Ca₃Ga₂O₆ (space group No. 139) | DFT (r2SCAN) | hole eff. mass (directional harmonic avg.) 1.075 m_e
CuTaN₂ (space group No. 166) | rSCAN | hole eff. mass (directional harmonic avg.) 0.779 m_e